First-principles data

ordered Ba0.5Sr0.5ZrO3 [Pmm2]; DFT-PBEsol (remark: doubtful); directionally averaged hole effective mass (harmonic mean) 1.276 m₀
ordered HfS1.5Se0.5 [P3m1]; PBE+D3(BJ); lattice parameter a 3.640 Å; length of lattice vector c 11.68 Å
LiHg3 [P63/mmc], (0001) surface, 9.6 Å film; vdW-DF-cx (remark: doubtful: it includes the strain energy of another functional's geometry); surface formation energy 0.6 J m-2
ordered Cd0.25Zn0.75S [P-43m], neutral Zn-on-Cd antisite defect, 32-atom supercell; DFT-PBE; average outward displacement of the defect's nearest neighbors -0.154 Å; largest displacement of a host atom 0.154 Å
rutile SnO2 [P42/mnm], (100) surface, 9.5 Å film; DFT-PBEsol; ionisation energy 8.1 eV; vs measured: SnO2 (P42/mnm): ionisation energy = 8.6 eV
BiSbSe3 [R3m], free-standing 2D crystal, 1-layer; optB86b-vdW (remark: doubtful: it includes the strain energy of another functional's geometry); formation energy -0.3 eV per atom
Y3ScIn4O12 [R3]; DFT-PBE; ρ 5.870 g cm⁻³; mean nearest-neighbor separation 2.154 Å; lattice parameter a 5.626 Å; length of lattice vector c 29.82 Å; Sc–neighbour distance averaged over the 6 closest atoms 2.170 Å; Y–neighbour distance averaged over the 6 closest atoms 2.292 Å
Ti5Pd3Si8 [Pm], Au on the Pd site (site 1 of 3), site fraction 1/6; PET-OMat-S+D3(BJ) (machine-learned potential); substitution energy E_sub 1.5 eV